InAl2P3 (#9) by DFT (r2SCAN) => volume 22 Å³ per atom